polar Pca2₁ Hf0.5Zr0.5O2 containing Pr on 6.25% of cation sites together with compensating O-site vacancies on 1.56% of O sites, cell relaxed to zero stress, single Hf15Zr15Pr2O63 SQS, lowest-energy polarization inversion path found with no imposed uniformity, 32 f.u.
functional: HSE06 on r2SCAN+rVV10 geometries
remark: 4f levels left out
calculated band gap (at the transition state): 5.12 eV

bare (10-10) surface of GaN, etch step SOCl2(g) → Cl (on 1 Ga) + SOCl (on 1 Ga and 1 N) (SOCl2 breaking its S-Cl bond), in-plane cell area of 0.99 nm²
functional: rev-vdW-DF2//r2SCAN+rVV10
remark: not checked against measurements
adsorption energy before reaction (negative if bound): -0.70 eV

YAG (Y3Al5O12) (space group Ia-3d), Au in an interstitial position (Au_i)
functional: DD-RSH-CAM
remark: a lower state may be missing; spin-orbit coupling matters here, and is left out; less sure for a partly filled d or f shell; the carriers may be the host's own; a charge may not be stable; the host's gap may be too wide; this method missed its lab check
transition level above valence band (+4/+3): 1.14 eV
transition level below conduction band (+4/+3): 6.94 eV

amorphous SiO2 with 4.1 OH per nm², band of the O-H stretch of hydrogen-bonded OH bonded to Si (the lower in wavenumber of 2 such; one mode per cell) at the reacting site before the step O-H* + (O)2Hf(C5H5)(NMe2)* → (O)3Hf(C5H5)* + HNMe2 (earlier: HfCp(NMe2)3 binds at O-H and loses NMe2 as HNMe2, then the grafted group loses NMe2 as HNMe2 to another O-H), 1.5 nm² cell
functional: rev-vdW-DF2
remark: such values missed their lab check in r2SCAN+rVV10; one small patch, and a learned potential made the glass
harmonic wavenumber: 3261 cm-1

I* on Si-terminated Mo3Si(110) with CO* preadsorbed at a coverage of 3.0 nm⁻², A = 1.35 nm²
functional: rev-vdW-DF2
net Bader charge on the adsorbate: -0.34 e
work function change on adsorption: 0.02 eV
highest harmonic wavenumber of the adsorbate: 109 cm-1

bond scission of adsorbed CF4 that gives CF3* and F* on cobalt (0001)
functional: harmonic transition-state theory on r2SCAN+rVV10//rev-vdW-DF2
remark: the same calculation in rev-vdW-DF2 missed its lab check on barriers
log10 of the forward rate constant in s⁻¹ (200 °C): -1.7
log10 of the forward rate constant in s⁻¹ (300 °C): 1.0
log10 of the forward rate constant in s⁻¹ (400 °C): 2.8
log10 of the backward rate constant in s⁻¹ (300 °C, per site at unit coverages): -5.2
log10 of the reaction probability per collision from the gas (300 °C): -12.0

a-Al2O3 on a-InGaZnO4, O vacancy with added 2 H (charge +4; 1.9 Å into the amorphous InGaZnO4 from the interface; nearest its centre are Ga at 1.2 Å, O at 1.3 Å and H at 1.5 Å) in a stack
functional: PBEsol on HSE06 geometries
remark: atoms' shifts narrowly missed their lab check; one small model of the interface; includes a wider rearrangement of the stack; atoms move off their sites; the passivant doesn't stay bonded at the defect
initial-state Ga 2p binding-energy shift caused by the defect (one atom 3.7 Å from the defect's centre): 0.43 eV
initial-state O 1s binding-energy shift caused by the defect (one atom 3.9 Å from the defect's centre, the lower in value of 2 sorts there): 0.04 eV
initial-state O 1s binding-energy shift caused by the defect (one atom 3.9 Å from the defect's centre, the higher in value of 2 sorts there): 0.76 eV
initial-state O 1s binding-energy shift caused by the defect (one atom 4.0 Å from the defect's centre): 1.07 eV
initial-state O 1s binding-energy shift caused by the defect (one atom 4.1 Å from the defect's centre): 0.93 eV
initial-state O 1s binding-energy shift caused by the defect (one atom 4.3 Å from the defect's centre): 0.72 eV

monoclinic As2Se3, Sr at the As position (SrAs), Wyckoff site 4e with 3 Se neighbors at an average distance of 2.42 Å, chemical potentials set to those of the pure elements
functional: rev-vdW-DF2 with HSE06 band edges
remark: not checked against measurements
formation energy with Fermi level in mid gap: -2.90 eV
most stable charge with Fermi level in mid gap: -1 e

hydrogen-terminated silicon (110) with one Si-H bond per top-layer atom, etch step (*Si)SiF3 → *SiF + SiF2(g) (SiF2 leaving; once the site has reacted with 2 HF), in-plane cell area of 1.25 nm²
functional: rev-vdW-DF2//r2SCAN+rVV10
remark: not checked against measurements; may include the relief of strain in an etched pit
reaction energy (to the adsorbed products, before desorption): 0.40 eV

N-covered Ru(10-10) at a coverage of 4.4 N atoms/nm², starting from the clean surface, reaction N(g) → N(surface), cell area 0.92 nm²
functional: r2SCAN+rVV10
remark: this method missed its lab check; r2SCAN+rVV10's magnetism here may be an artefact
mean reaction energy (from zero up to this coverage): -5.62 eV

polar o-Hf0.5Zr0.5O2 co-doped on the cation sublattice with Ge (6.25%) and Ce (6.25%), zero external stress, random alloy modelled by one Hf14Zr14Ge2Ce2O64 SQS
functional: r2SCAN+rVV10
remark: not checked against measurements; uncertain, as one strain is very soft
Hill bulk modulus: 193 GPa
Hill shear modulus: 91 GPa

AlMe2(OiPr) adsorbed on fluorinated anatase TiO2(101), with 5.2 terminal F and 5.2 bridging F per nm², associative (non-dissociative) adsorption at 0.86 nm⁻²
functional: HSE06-D3//r2SCAN+rVV10
remark: not checked against measurements; counts from the monomer, though the vapour can be largely dimers
adsorption energy (negative if bound): -1.60 eV

monoclinic HfO2 (space group P21/c), In-Cu pair (In_Hf–Cu_i), charge -1, spin 1/2, about C1 symmetry, nucleus: Hf with 7 O at 2.04 to 2.28 Å, 4.36 Å from the atom with the most spin
functional: HSE06 hybrid DFT
remark: hardly checked against measurements for such a metal; this charge is never the stable one; the orbital term is left out, and may be large; the isotropic part lacks core polarization
isotropic ¹⁷⁷Hf hyperfine coupling a: 39.5 MHz
axial ¹⁷⁷Hf hyperfine coupling b (A∥ = a + 2b): 1.15 MHz

bare rutile SnO2(110), ordered monolayer of the phosphonic acid C11H25O3P (R-PO(OH)2 → RPO3H* + H*, R = undecyl, H* on a surface anion), 3.11 molecules per nm², 2 per cell
functional: rev-vdW-DF2
remark: not checked against measurements; sensitive to the slab's thickness; a proton has passed between the heads, so the equation gives their average form
reaction energy per molecule (from the uncoated surface and the gas, negative if favourable): -4.08 eV
reaction energy per area (from the uncoated surface and the gas, negative if favourable): -12.7 eV/nm²

AbC BaC-stacked SnSSe on PtSe2, with SnSSe ordered Se-Sn-S from the bottom, registry given bottom first, anions in caps, strained to a shared lattice constant a
functional: HSE06 on r2SCAN+rVV10 geometries
remark: not checked against measurements
valence band maximum relative to the vacuum above (at 0.33 of the way from Γ to K): -6.415 eV
share of the valence band maximum on layer 1 from the bottom: 87 %
share of the valence band maximum on layer 2 from the bottom: 13 %
conduction band minimum relative to the vacuum above (at M): -5.152 eV
share of the conduction band minimum on layer 1 from the bottom: 5 %
share of the conduction band minimum on layer 2 from the bottom: 95 %

bare Ti(0001), surface Ti atom (bonded to H and 9 Ti; 0.1 Å below the adsorbate-free surface's top heavy atom) beside reacted hexafluoroacetylacetone (enol) (split into C5HF4O2 (on Ti), 2 × F (on Ti) and H (on Ti)), coverage 0.84 per nm²
functional: r2SCAN ΔSCF on r2SCAN+rVV10 geometries
remark: its lab check passed, but had no case like this; other products may be lower
core-level Ti 2p3/2 binding energy (from the Fermi level, calibrated to one measured line): 453.52 eV
core-level Ti 2p3/2 binding-energy shift (relative to the substrate's own line): -0.20 eV
initial-state part of the Ti 2p3/2 shift (relative to the substrate's own line): -0.14 eV
final-state (screening) part of the Ti 2p3/2 shift (relative to the substrate's own line): -0.06 eV

InGaZnO4 in the amorphous phase, O atom (bonded to 2 In, 1 Ga and 1 Zn; 2.87 Å from the defect) at an O vacancy with one H 2.4 Å away (charge -1; as H on metal; the missing O was bonded to 3 In and 1 Ga; the metals nearest to the vacant site are Ga at 1.4 Å, In at 1.9 Å, In at 2.1 Å, In at 2.5 Å and Ga at 3.4 Å)
functional: HSE06 on r2SCAN geometries
remark: such values missed their lab check; a learned potential made the glass; it may ionize in a larger cell; metals trap two of the electrons, and in HSE06 such forms are almost never as stable as charge +1; the sign means little, as η is near 1
quadrupole coupling C_Q of ¹⁷O: 2.22 MHz

ZrO2, polar orthorhombic phase (Pca21), (011)-oriented film under -1% epitaxial (biaxial) strain, coherent switching in which polar and spacer layers interchange
functional: HSE06 on r2SCAN+rVV10 geometries
remark: not checked against measurements
switching barrier: 38.5 meV per formula unit

reaction Ir(Me-amd)(CO)2* → Ir(Me-amd)(CO)* + CO* on Ir(111) precovered with 7.4 Si per nm², 1.61 nm² cell, Me-amd: N,N'-dimethylacetamidinate
functional: RPBE//rev-vdW-DF2
remark: the surface itself rearranges; the barrier may be far too high, as the path may not begin at the reactant's lowest pose
activation barrier from the adsorbed reactant: 1.62 eV

non-crystalline In–Ga–Zn oxide with [In]:[Ga]:[Zn] = 1:2:1, O atom (bonded to 3 Ga; to 3 Ga and 1 Zn without the defect; 2.93 Å from the defect) at interstitial H (charge -1; as H on metal; nearest metals Ga at 1.5 Å, Zn at 2.3 Å, Ga at 3.1 Å, Ga at 3.2 Å and Ga at 3.2 Å)
functional: r2SCAN meta-GGA
remark: not checked against measurements; a learned potential made the glass; usually not the lowest form at this charge; without the cell's charged background, about 0.2 eV higher per unit of positive charge; with the core hole its sign may differ
initial-state O 1s binding-energy shift (relative to its element's mean in the defect-free film): 0.49 eV
initial-state O 1s binding-energy shift (relative to the same atom without the defect): 0.54 eV

c-In2O3, Co at the In position (CoIn), 6-fold O-coordinated In site, mean distance 2.18 Å, total magnetic moment 1 μB for q = +1 and 2 μB for q = 0, metastable configuration for q = 0
functional: HSE06 + one-dimensional multiphonon theory
remark: a lower electronic state was found; the host also self-traps holes; such values missed their lab check badly, and real capture can be far faster
direct multiphonon capture cross-section at 300 K (hole capture at charge 0): 1.7e-15 cm²
direct multiphonon capture cross-section at 150 K (hole capture at charge 0): 2.1e-15 cm²
direct multiphonon capture cross-section at 450 K (hole capture at charge 0): 1.5e-15 cm²
direct multiphonon capture coefficient at 300 K (hole capture at charge 0): 8.9e-09 cm³/s
activation energy of the capture cross-section near 300 K (hole capture at charge 0): -0.01 eV

the gas-phase dissociative electron attachment e⁻ + Pt(OH)(hfac) → Pt(hfac)⁻ + OH, hfac: hexafluoroacetylacetonato
functional: ωB97M-V//ωB97X-D3(BJ)
remark: not checked against measurements; a ground state's spin is unsure
thermochemical threshold energy at 0 K: 1.44 eV

amorphous Al2O3 with 7.2 OH/nm², loss peak (mostly the bend of OH bonded to two Al) in the infrared difference spectrum (after less before, reacting groups only, field normal to the surface, 20 cm-1 line width) of the step O-H* + HfCl4 → O-HfCl3* + HCl, simulation cell of 1.1 nm²
functional: r2SCAN+rVV10
remark: such values missed their lab check in r2SCAN+rVV10; one small patch, and a learned potential made the glass; other bonds also changed, which the equation doesn't show; the product may have lower forms
harmonic wavenumber: 1096 cm-1

gaseous Co(CO)(NO)(PH3), name: carbonyl(nitrosyl)(phosphine)cobalt
functional: binary-encounter-Bethe (BEB) theory on G0W0 levels//ωB97X-D3(BJ)
remark: not checked against measurements; spin-contaminated
total electron-impact ionization cross section at 50 eV: 13.9 Å²
total electron-impact ionization cross section at 70 eV: 15.2 Å²
total electron-impact ionization cross section at 100 eV: 15.4 Å²
total electron-impact ionization cross section at 200 eV: 13.2 Å²
total electron-impact ionization cross section at 500 eV: 8.43 Å²
total electron-impact ionization cross section at 1000 eV: 5.31 Å²